First-principles data

Within r²SCAN, Si6N7 [P6/m] is found to have a volume of 14.3 Å³/atom.
Within r²SCAN, InSc15Fe7SrS32 [R3m] is found to have a density of 3.21 g/cm³, an energy above competing phases of 49 meV/atom and a cohesive energy of 5.11 eV/atom.
Ge2Nb5S10 [Cmcm] was studied in r2SCAN+rVV10, where its volume equals 19.2 Å³/atom.
Ta4SiB5 [Cmcm] (element: Si) was studied in r²SCAN, where its surface energy of the lowest termination of the easiest face equals 1.53 J/m², its work function of the lowest termination of the easiest face equals 4.54 eV and its share of Si in the easiest face as seen from above equals 39 %.